HfZr₂TiO₈ (space group #82) by hybrid DFT (HSE06) (remark: doubtful: it includes the strain energy of another functional's geometry) => alloy formation enthalpy from the I41/a parent compounds HfZrO₄ and ZrTiO₄ 2.578 meV/atom